| Compound | Functional | Remark | 0 K thermochemical threshold energy [eV] |
|---|---|---|---|
| gas-phase dissociative electron attachment e⁻ + CoMe(CO)4 → Co(CO)4⁻ + CH3 | ωB97M-V//ωB97X-D3(BJ) | not checked against measurements; far from the other functionals; the double hybrid and the other functionals disagree | -0.67 |